First-principles data

formula & symmetry & method & result \\
\hline
Sc4GaS3 & I4/mmm & r2SCAN & plasma frequency ω_p 3.37 eV; root-mean-square Fermi velocity 5.79 ×10⁵ m/s; λ × ρ_0 26.0 ×10⁻¹⁶ Ω m²; min. plasma freq. 3.19 eV; highest plasma frequency ω_p in any direction 3.46 eV; electrical resistivity times electron mean free path (ρ·λ) for transport along the best axis 25.0 ×10⁻¹⁶ Ω m² \\
Zr2NiAs & Amm2 & r2SCAN & plasma frequency ω_p 3.20 eV; root-mean-square Fermi velocity 3.09 ×10⁵ m/s; λ × ρ_0 15.2 ×10⁻¹⁶ Ω m²; min. plasma freq. 2.55 eV; highest plasma frequency ω_p in any direction 3.90 eV; electrical resistivity times electron mean free path (ρ·λ) for transport along the best axis 9.98 ×10⁻¹⁶ Ω m² \\
Ca2PtP2 & C2/m & r2SCAN & plasma frequency ω_p 2.96 eV; root-mean-square Fermi velocity 5.13 ×10⁵ m/s; λ × ρ_0 31.1 ×10⁻¹⁶ Ω m²; min. plasma freq. 0.98 eV; highest plasma frequency ω_p in any direction 4.64 eV; electrical resistivity times electron mean free path (ρ·λ) for transport along the best axis 13.7 ×10⁻¹⁶ Ω m² \\
Ag3In2Ga & Cmcm & r2SCAN & plasma frequency ω_p 7.19 eV; root-mean-square Fermi velocity 10.8 ×10⁵ m/s; λ × ρ_0 10.7 ×10⁻¹⁶ Ω m²; min. plasma freq. 7.02 eV; highest plasma frequency ω_p in any direction 7.45 eV; electrical resistivity times electron mean free path (ρ·λ) for transport along the best axis 9.51 ×10⁻¹⁶ Ω m² \\
RhPdZn2 & Fm-3m & r2SCAN & plasma frequency ω_p 5.63 eV; root-mean-square Fermi velocity 8.30 ×10⁵ m/s; λ × ρ_0 14.8 ×10⁻¹⁶ Ω m² \\
YNi2Al3 & P6/mmm & r2SCAN & plasma frequency ω_p 4.69 eV; root-mean-square Fermi velocity 5.27 ×10⁵ m/s; λ × ρ_0 12.8 ×10⁻¹⁶ Ω m²; min. plasma freq. 4.39 eV; highest plasma frequency ω_p in any direction 5.24 eV; electrical resistivity times electron mean free path (ρ·λ) for transport along the best axis 11.9 ×10⁻¹⁶ Ω m² \\
Ti2TaPd3 & Cmmm & r2SCAN & plasma frequency ω_p 4.44 eV; root-mean-square Fermi velocity 3.79 ×10⁵ m/s; λ × ρ_0 10.5 ×10⁻¹⁶ Ω m²; min. plasma freq. 3.58 eV; highest plasma frequency ω_p in any direction 5.58 eV; electrical resistivity times electron mean free path (ρ·λ) for transport along the best axis 7.38 ×10⁻¹⁶ Ω m² \\
Ag3Au4Ge & I4/mmm & r2SCAN & plasma frequency ω_p 6.14 eV; root-mean-square Fermi velocity 9.46 ×10⁵ m/s; λ × ρ_0 13.0 ×10⁻¹⁶ Ω m²; min. plasma freq. 5.34 eV; highest plasma frequency ω_p in any direction 6.50 eV; electrical resistivity times electron mean free path (ρ·λ) for transport along the best axis 11.7 ×10⁻¹⁶ Ω m² \\
type-II clathrate RbNa2Ge17 & - & r2SCAN & plasma frequency ω_p 2.78 eV; root-mean-square Fermi velocity 5.12 ×10⁵ m/s; λ × ρ_0 34.5 ×10⁻¹⁶ Ω m² \\
TaNbMo & I4mm & r2SCAN & plasma frequency ω_p 6.85 eV; root-mean-square Fermi velocity 5.92 ×10⁵ m/s; λ × ρ_0 6.86 ×10⁻¹⁶ Ω m²; min. plasma freq. 5.39 eV; highest plasma frequency ω_p in any direction 7.47 eV; electrical resistivity times electron mean free path (ρ·λ) for transport along the best axis 5.77 ×10⁻¹⁶ Ω m² \\
Ca4ScPd5 & P4/mmm & r2SCAN & plasma frequency ω_p 4.44 eV; root-mean-square Fermi velocity 6.25 ×10⁵ m/s; λ × ρ_0 17.0 ×10⁻¹⁶ Ω m²; min. plasma freq. 3.91 eV; highest plasma frequency ω_p in any direction 4.68 eV; electrical resistivity times electron mean free path (ρ·λ) for transport along the best axis 15.1 ×10⁻¹⁶ Ω m² \\
Y3Mg2Ga & P-3m1 & r2SCAN & plasma frequency ω_p 2.91 eV; root-mean-square Fermi velocity 3.22 ×10⁵ m/s; λ × ρ_0 19.9 ×10⁻¹⁶ Ω m²; min. plasma freq. 2.86 eV; highest plasma frequency ω_p in any direction 2.94 eV; electrical resistivity times electron mean free path (ρ·λ) for transport along the best axis 18.8 ×10⁻¹⁶ Ω m² \\
HfZrAs2S2 & Imm2 & r2SCAN & plasma frequency ω_p 1.84 eV; root-mean-square Fermi velocity 3.65 ×10⁵ m/s; λ × ρ_0 59.9 ×10⁻¹⁶ Ω m²; min. plasma freq. 0.87 eV; highest plasma frequency ω_p in any direction 2.88 eV; electrical resistivity times electron mean free path (ρ·λ) for transport along the best axis 26.1 ×10⁻¹⁶ Ω m² \\
Mg7Ag2Zn2 & Imm2 & r2SCAN & plasma frequency ω_p 6.27 eV; root-mean-square Fermi velocity 9.33 ×10⁵ m/s; λ × ρ_0 12.4 ×10⁻¹⁶ Ω m²; min. plasma freq. 6.08 eV; highest plasma frequency ω_p in any direction 6.36 eV; electrical resistivity times electron mean free path (ρ·λ) for transport along the best axis 12.1 ×10⁻¹⁶ Ω m² \\
Sc3S2 & R-3c & r2SCAN & plasma frequency ω_p 2.70 eV; root-mean-square Fermi velocity 2.84 ×10⁵ m/s; λ × ρ_0 20.3 ×10⁻¹⁶ Ω m²; min. plasma freq. 2.46 eV; highest plasma frequency ω_p in any direction 3.14 eV; electrical resistivity times electron mean free path (ρ·λ) for transport along the best axis 15.3 ×10⁻¹⁶ Ω m² \\
CaIrCuSi2 & I-4m2 & r2SCAN & plasma frequency ω_p 5.05 eV; root-mean-square Fermi velocity 6.48 ×10⁵ m/s; λ × ρ_0 13.1 ×10⁻¹⁶ Ω m²; min. plasma freq. 4.79 eV; highest plasma frequency ω_p in any direction 5.18 eV; electrical resistivity times electron mean free path (ρ·λ) for transport along the best axis 12.5 ×10⁻¹⁶ Ω m² \\
Pt3Zn3Ga & R-3m & r2SCAN & plasma frequency ω_p 4.83 eV; root-mean-square Fermi velocity 7.30 ×10⁵ m/s; λ × ρ_0 16.0 ×10⁻¹⁶ Ω m²; min. plasma freq. 4.73 eV; highest plasma frequency ω_p in any direction 5.04 eV; electrical resistivity times electron mean free path (ρ·λ) for transport along the best axis 14.9 ×10⁻¹⁶ Ω m² \\
BaAuIn6 & P4/mmm & r2SCAN & plasma frequency ω_p 4.80 eV; root-mean-square Fermi velocity 8.89 ×10⁵ m/s; λ × ρ_0 20.0 ×10⁻¹⁶ Ω m²; min. plasma freq. 3.45 eV; highest plasma frequency ω_p in any direction 5.34 eV; electrical resistivity times electron mean free path (ρ·λ) for transport along the best axis 16.6 ×10⁻¹⁶ Ω m² \\
ScRuSn & I4/mmm & r2SCAN & plasma frequency ω_p 3.20 eV; root-mean-square Fermi velocity 5.53 ×10⁵ m/s; λ × ρ_0 29.4 ×10⁻¹⁶ Ω m²; min. plasma freq. 1.58 eV; highest plasma frequency ω_p in any direction 3.75 eV; electrical resistivity times electron mean free path (ρ·λ) for transport along the best axis 21.6 ×10⁻¹⁶ Ω m² \\
Ba3Au9Sn2 & Immm & r2SCAN & plasma frequency ω_p 3.58 eV; root-mean-square Fermi velocity 6.11 ×10⁵ m/s; λ × ρ_0 26.1 ×10⁻¹⁶ Ω m²; min. plasma freq. 3.22 eV; highest plasma frequency ω_p in any direction 3.93 eV; electrical resistivity times electron mean free path (ρ·λ) for transport along the best axis 21.3 ×10⁻¹⁶ Ω m² \\
LaAu2Ga2Sn & P-3m1 & r2SCAN & plasma frequency ω_p 4.94 eV; root-mean-square Fermi velocity 7.26 ×10⁵ m/s; λ × ρ_0 15.6 ×10⁻¹⁶ Ω m²; min. plasma freq. 3.92 eV; highest plasma frequency ω_p in any direction 5.38 eV; electrical resistivity times electron mean free path (ρ·λ) for transport along the best axis 13.5 ×10⁻¹⁶ Ω m² \\
ZrTi2W & P4/mmm & r2SCAN & plasma frequency ω_p 4.93 eV; root-mean-square Fermi velocity 3.23 ×10⁵ m/s; λ × ρ_0 6.92 ×10⁻¹⁶ Ω m²; min. plasma freq. 3.97 eV; highest plasma frequency ω_p in any direction 5.34 eV; electrical resistivity times electron mean free path (ρ·λ) for transport along the best axis 5.84 ×10⁻¹⁶ Ω m² \\
Sr2AgIn6 & P-3m1 & r2SCAN & plasma frequency ω_p 4.90 eV; root-mean-square Fermi velocity 7.49 ×10⁵ m/s; λ × ρ_0 15.9 ×10⁻¹⁶ Ω m²; min. plasma freq. 4.19 eV; highest plasma frequency ω_p in any direction 5.21 eV; electrical resistivity times electron mean free path (ρ·λ) for transport along the best axis 14.5 ×10⁻¹⁶ Ω m² \\
Sc3VNi12 & P4/mmm & r2SCAN & plasma frequency ω_p 2.60 eV; root-mean-square Fermi velocity 2.62 ×10⁵ m/s; λ × ρ_0 25.7 ×10⁻¹⁶ Ω m²; min. plasma freq. 2.07 eV; highest plasma frequency ω_p in any direction 2.83 eV; electrical resistivity times electron mean free path (ρ·λ) for transport along the best axis 21.8 ×10⁻¹⁶ Ω m² \\
ordered PtIn0.5Al0.5 & Pmmm & r2SCAN & plasma frequency ω_p 6.54 eV; root-mean-square Fermi velocity 10.0 ×10⁵ m/s; λ × ρ_0 12.6 ×10⁻¹⁶ Ω m²; min. plasma freq. 5.23 eV; highest plasma frequency ω_p in any direction 7.25 eV; electrical resistivity times electron mean free path (ρ·λ) for transport along the best axis 10.9 ×10⁻¹⁶ Ω m² \\
MgIr2Sn & Fm-3m & r2SCAN & plasma frequency ω_p 4.35 eV; root-mean-square Fermi velocity 5.52 ×10⁵ m/s; λ × ρ_0 21.1 ×10⁻¹⁶ Ω m² \\
ScZrP & P-62m & r2SCAN & plasma frequency ω_p 2.81 eV; root-mean-square Fermi velocity 3.10 ×10⁵ m/s; λ × ρ_0 21.1 ×10⁻¹⁶ Ω m²; min. plasma freq. 1.84 eV; highest plasma frequency ω_p in any direction 4.11 eV; electrical resistivity times electron mean free path (ρ·λ) for transport along the best axis 9.89 ×10⁻¹⁶ Ω m² \\
Y8CAs4S3 & R-3m & r2SCAN & plasma frequency ω_p 3.68 eV; root-mean-square Fermi velocity 7.61 ×10⁵ m/s; λ × ρ_0 27.8 ×10⁻¹⁶ Ω m²; min. plasma freq. 3.67 eV; highest plasma frequency ω_p in any direction 3.72 eV; electrical resistivity times electron mean free path (ρ·λ) for transport along the best axis 27.6 ×10⁻¹⁶ Ω m² \\
delafossite PdRhO2 & - & r2SCAN & plasma frequency ω_p 3.37 eV; root-mean-square Fermi velocity 5.99 ×10⁵ m/s; λ × ρ_0 25.9 ×10⁻¹⁶ Ω m²; min. plasma freq. 0.24 eV; highest plasma frequency ω_p in any direction 4.13 eV; electrical resistivity times electron mean free path (ρ·λ) for transport along the best axis 17.3 ×10⁻¹⁶ Ω m² \\
VCr14Mn & Cmmm & r2SCAN & plasma frequency ω_p 2.03 eV; root-mean-square Fermi velocity 3.42 ×10⁵ m/s; λ × ρ_0 46.1 ×10⁻¹⁶ Ω m²; min. plasma freq. 2.02 eV; highest plasma frequency ω_p in any direction 2.04 eV; electrical resistivity times electron mean free path (ρ·λ) for transport along the best axis 45.3 ×10⁻¹⁶ Ω m² \\
YScCu2As4 & P4mm & r2SCAN & plasma frequency ω_p 5.19 eV; root-mean-square Fermi velocity 9.72 ×10⁵ m/s; λ × ρ_0 20.0 ×10⁻¹⁶ Ω m²; min. plasma freq. 1.38 eV; highest plasma frequency ω_p in any direction 6.29 eV; electrical resistivity times electron mean free path (ρ·λ) for transport along the best axis 13.8 ×10⁻¹⁶ Ω m² \\
Cu2MgAlS4 & I-42m & r2SCAN & plasma frequency ω_p 1.83 eV; root-mean-square Fermi velocity 2.33 ×10⁵ m/s; λ × ρ_0 37.6 ×10⁻¹⁶ Ω m²; min. plasma freq. 1.11 eV; highest plasma frequency ω_p in any direction 2.10 eV; electrical resistivity times electron mean free path (ρ·λ) for transport along the best axis 29.1 ×10⁻¹⁶ Ω m² \\